Computed values

compound; space group; case; theory; remark; result
CoFe12Ge3; Pm-3m; -; DFT (r2SCAN); -; "D(E) averaged from about 0.4 eV below to about 0.4 eV above EF 0.678 states/eV per atom; near-EF spin polarization -46.65 %; maximum local spin moment 2.833 μB"
Ag2GeS2Te; Imm2; (100) surface, 4.1 Å film; HISS; -; calculated band gap 2.68 eV
GeMoSi; P4/mmm; -; DFT (r2SCAN); -; D(E) averaged from about 0.4 eV below to about 0.4 eV above EF 0.148 states/eV per atom
Zr2TaTe6; C2/m; -; SCAN+rVV10; doubtful: it includes the strain energy of another functional's geometry; formation energy -0.71 eV per atom